Calculated properties

Task: estimate the r2SCAN meta-GGA result for Ga5P2As2Sb [Imm2].
Answer: V/N 22.8 Å3/atom

Task: estimate the SevenNet-l3i5 (machine-learned potential) result for CsKAg2O4 [C2] (-3% biaxial strain in the (001) plane).
Answer: strain energy 6.171 meV atom⁻¹ and half-trace of the in-plane stress tensor (compression negative) -1.490 GPa

Task: estimate the MACE-MPA-0 (machine-learned potential) result for Ag2CdPbS2Se2 [Fmm2] (+1.2% shear strain between [100] and [010]) (remark: without LO-TO splitting).
Answer: maximum zone-center phonon frequency (no LO-TO splitting) 254 cm⁻¹

Task: estimate the PBEsol+U result for ZnAl2Se4 [P-42m] (+1.5% uniaxial strain along [110]).
Answer: static relative permittivity 9.5

Q: What does HSE06 hybrid DFT give for ZrPdSn [P63/mmc]?
A: The electronic DOS in a window of about ±0.2 eV centered on the Fermi energy is 0.471 states/eV per atom.

Task: estimate the LAK result for CoAlSi [P21/m].
Answer: calculated band gap 0.00 eV

Task: estimate the DFT (PBEsol) result for SrAl3Si [I4mm].
Answer: V/N 20.8 Å3/atom

Q: What does r2SCAN meta-GGA give for PtLiAgSb [F-43m] (remark: without LO-TO splitting)?
A: The maximum zone-center phonon frequency (no LO-TO splitting) is 289 cm⁻¹.

Task: estimate the r2SCAN meta-GGA result for In5Al2Sb3As4 [R3m].
Answer: ρ 5.172 g/cm^3, average distance from each atom to its closest neighbor 2.635 Å, length of lattice vector a 4.372 Å, length of lattice vector c 75.22 Å and ⟨d⟩ from the Al site to its 4 NNs 2.625 Å

Q: What does DFT (PBEsol) give for CuGeAs2 [I-42d]?
A: The formation energy is 0.03 eV per atom.

Task: estimate the LAK result for GeSbTe3 [P21/m] (at 0.5 GPa) (remark: doubtful).
Answer: electronic DOS in a window of about ±0.2 eV centered on the Fermi energy 0.513 states/eV per atom

Task: estimate the PET-MAD-S 1.6 (machine-learned potential) result for Hg4SSe2Te [P-4m2].
Answer: V/N 30.2 Å3/atom

Q: What does DFT (PBEsol) give for Sr2OIBr [Ima2]?
A: The V/N is 28.8 Å3/atom.

Q: What does r2SCAN meta-GGA give for chalcopyrite BeGeN2 (+1.6% biaxial strain in the (100) plane)?
A: The lowest optical phonon frequency at Γ (imaginary shown as negative) is 263.4 cm⁻¹, the orientation-averaged phonon thermal conductivity at 300 K is 66.18 W/mK, the lattice thermal conductivity perpendicular to the c axis at 300 K is 61.41 W/mK, the lattice contribution to the c-axis thermal conductivity at 300 K is 75.70 W/mK and the average κL at 300 K (isotopically pure) is 78.51 W/mK.

Q: What does LAK give for AgSnF6 [P-1] (-1.5% biaxial strain in the (001) plane)?
A: The calculated band gap is 0.00 eV.

Q: What does DFT (PBEsol) give for ordered Cd0.6Zn0.4Te [I-4m2]?
A: The C13 is 37.45 GPa, the C33 is 59.49 GPa, the C44 is 23.10 GPa, the Hill-averaged Poisson ratio is 0.329, the longitudinal sound velocity vl (polycrystalline) is 3.403 km/s and the polycrystalline shear wave velocity is 1.716 km/s.

Task: estimate the r²SCAN0 result for magnesium silicide [Fm-3m].
Answer: calculated direct band gap 3.619 eV
Measurements on Mg2Si (Fm-3m) find a smallest direct gap of 2.17 eV.

Q: What does DFT (PBEsol) give for Ba5RaAs3I3 [Cm]?
A: The polycrystalline shear wave velocity is 1.663 km/s and the θD from the mean sound velocity is 160.1 K.

Q: What does HSE06 hybrid DFT give for ordered GaSb0.75P0.25 [P-43m]?
A: The formation energy is -0.27 eV per atom.

Task: estimate the r²SCAN+rVV10 result for WVSe3Te [P3m1] (remark: doubtful: it includes the strain energy of another functional's geometry).
Answer: formation energy -0.58 eV per atom

Q: What does DFT (PBEsol) give for CoNi2 [I4/mmm] (-0.5% biaxial strain in the (001) plane)?
A: The electronic DOS in a window of about ±0.2 eV centered on the Fermi energy is 0.975 states/eV per atom, the mean Fermi velocity ⟨vF⟩ is 3.449 10⁵ m/s, the spin polarization near the Fermi level is -68.49 %, the maximum local spin moment is 1.729 μ_B, the strain energy is 0.498 meV atom⁻¹ and the half-trace of the in-plane stress tensor (compression negative) is -1.718 GPa.

Q: What does DFT (PBEsol) give for Lu5C [R-3m] (on the lattice of Sc5C) (remark: without LO-TO splitting)?
A: The maximum zone-center phonon frequency (no LO-TO splitting) is 477 cm⁻¹.

Task: estimate the RS-DDH result for ordered Ge0.5Si2.5N4 [F-43m] (-1.6% uniaxial strain along [111]).
Answer: calculated band gap 4.97 eV

Task: estimate the HSE06 hybrid DFT result for BaAu2Sn [R-3m].
Answer: formation energy -0.57 eV per atom